{"formula": "Hf2TiIrSi4", "sg": "Pm", "case": "Zr substituting for Hf (site 1 of 2), 25% Zr", "xc": "r2SCAN+rVV10", "N(E) within ~0.4 eV of E_F [states/eV per atom]": 0.436}
{"formula": "LiSr2Ge3 (lithium strontium germanide)", "sg": "Pnnm, #58", "xc": "GGA-PBEsol", "N(E) within ~0.4 eV of E_F [states/eV per atom]": 0.253}
{"formula": "NbW3Se8 (niobium tungsten selenide)", "sg": "P-6m2, #187", "case": "substitutional I on the Se site (I(Se)) (site 2 of 4), 1 out of 24", "xc": "GFN1-xTB (tight binding)", "N(E) within ~0.4 eV of E_F [states/eV per atom]": 0.372}
{"formula": "NbSiC2", "sg": "P63mc", "case": "neutral Si-on-Nb antisite, 32-atom cell", "xc": "SCAN", "N(E) within ~0.4 eV of E_F [states/eV per atom]": 0.342}
{"formula": "orthorhombic GePd", "case": "(010)-oriented surface, 7.1 Å thick film", "xc": "optB88-vdW", "N(E) within ~0.4 eV of E_F [states/eV per atom]": 0.421}
{"formula": "HfZr2Ti3N6 (hafnium zirconium titanium nitride)", "sg": "P3m1, #156", "case": "substitutional O on the N site (O(N)) (site 2 of 6), 16.7% O-doped", "xc": "PW91", "N(E) within ~0.4 eV of E_F [states/eV per atom]": 0.405}
{"formula": "TiW7 intermetallic", "sg": "Cmmm, #65", "case": "substitutional Ta on the W site (Ta(W)) (site 1 of 4), 14.3% Ta-doped", "xc": "r²SCAN", "N(E) within ~0.4 eV of E_F [states/eV per atom]": 0.640}
{"formula": "Ti2AlN", "sg": "Cmcm", "case": "neutral Al vacancy, under -0.5% of biaxial strain in the (10-10) plane (on the ordered crystal's own axes), 32-atom cell", "xc": "r2SCAN+rVV10", "N(E) within ~0.4 eV of E_F [states/eV per atom]": 0.509}
{"formula": "Al2Cu intermetallic", "sg": "P-3m1, #164", "xc": "AM05", "N(E) within ~0.4 eV of E_F [states/eV per atom]": 0.278}
{"formula": "ordered LaZn0.5Hg0.5", "sg": "Fm-3m, #225", "xc": "GGA-PBE", "N(E) within ~0.4 eV of E_F [states/eV per atom]": 1.075, "direction-averaged Drude plasma frequency [eV]": 4.208, "ρ_0λ averaged over transport directions [10⁻¹⁶ Ω m²]": 12.63, "formation energy referenced to the Pm-3m phases of LaZn and LaHg [meV per atom]": 15.48}
{"formula": "pyrite-type PtSb2", "sg": "Pa-3", "case": "Bi substituting for Sb, 12.5% Bi", "xc": "AM05", "N(E) within ~0.4 eV of E_F [states/eV per atom]": 0.215}
{"formula": "alpha-CTa2", "sg": "P-3m1, #164", "case": "substitutional P on the C site (P(C)), 1 out of 9", "xc": "DFT-LDA", "N(E) within ~0.4 eV of E_F [states/eV per atom]": 0.333}
{"formula": "BaCuO2 (barium copper oxide)", "sg": "Cmcm, #63", "xc": "GGA-PBEsol", "N(E) within ~0.4 eV of E_F [states/eV per atom]": 0.181}
{"formula": "MoReSe4 (molybdenum rhenium selenide)", "sg": "C2/m, #12", "xc": "PBE+D3(BJ)", "N(E) within ~0.4 eV of E_F [states/eV per atom]": 0.394}
{"formula": "face-centered tetragonal In", "case": "Zn at a substitutional site (Zn(In)), 1 out of 27", "xc": "DFT-LDA", "N(E) within ~0.4 eV of E_F [states/eV per atom]": 0.441}
{"formula": "TaIrO4", "sg": "Pmn21", "case": "V substituting for Ta, 1 in 4", "xc": "r²SCAN", "N(E) within ~0.4 eV of E_F [states/eV per atom]": 0.253, "spin polarisation of the electronic states near the Fermi level [%]": 10.50, "net spin magnetisation per cell [μB]": 1.89, "largest local magnetic moment (spin contribution) [μB]": 1.472}
{"formula": "Si8Ge6SnC", "sg": "Cm", "xc": "GGA-PBEsol", "N(E) within ~0.4 eV of E_F [states/eV per atom]": 0.118, "formation energy referenced to the Pm phases of Si4Ge3Sn and Si4Ge3C [meV per atom]": 20.52}
{"formula": "LiAgTa2Te6 (lithium silver tantalum telluride)", "sg": "C2/m, #12", "xc": "r2SCAN+SOC", "N(E) within ~0.4 eV of E_F [states/eV per atom]": 0.190}
{"formula": "GeSi2C2Sn", "sg": "P3m1", "case": "Ga substituting for Ge, 25% Ga", "xc": "GGA-PBE", "N(E) within ~0.4 eV of E_F [states/eV per atom]": 0.129}
{"formula": "CaHfNi2C2 (calcium hafnium nickel carbide)", "sg": "P-4m2, #115", "case": "neutral Ca vacancy (V(Ca)), 24-site supercell", "xc": "GGA-PBE", "N(E) within ~0.4 eV of E_F [states/eV per atom]": 0.516}
{"formula": "TiIrO4", "sg": "Cmmm", "case": "neutral Ir vacancy, 24-atom cell", "xc": "GGA-PBEsol", "N(E) within ~0.4 eV of E_F [states/eV per atom]": 0.510}
{"formula": "Co3S4 (cobalt sulfide)", "sg": "I41/amd, #141", "case": "neutral S vacancy (V(S)), 28-site supercell", "xc": "r²SCAN", "N(E) within ~0.4 eV of E_F [states/eV per atom]": 0.527, "spin polarisation of the electronic states near the Fermi level [%]": -19.35, "net spin magnetisation per cell [μB]": 5.817, "largest local magnetic moment (spin contribution) [μB]": 1.661}
{"formula": "Bi2Ge4NbSb2Ta3", "sg": "I4mm, #107", "xc": "GGA-PBEsol", "N(E) within ~0.4 eV of E_F [states/eV per atom]": 0.304, "formation energy referenced to the P4mm phases of BiNb2Ge2Sb and BiTa2Ge2Sb [meV per atom]": -2.708}
{"formula": "rocksalt NTi", "xc": "LAK", "N(E) within ~0.4 eV of E_F [states/eV per atom]": 0.390}